| crystal | symmetry | theory | remark | heat of formation [eV per atom] |
|---|---|---|---|---|
| Sc2SeSi | R-3m | vdW-DF2 | doubtful: it includes the strain energy of another functional's geometry | -1.1 |